Simulation summary

monoclinic Li₄Co₃OF₈ (#8) (under biaxial strain of +2% in the (100) plane) was studied in GGA-PBEsol, where its max. atomic spin moment ms equals 2.542 μ_B, its total energy per atom referenced to zero strain equals 3.796 meV per atom and its mean biaxial stress (tension positive) equals 3.192 GPa. A 2D form of GeCrTe₃ (strained +1.2% along both in-plane axes) was studied in revPBE, where its max. atomic spin moment ms equals 3.113 μ_B.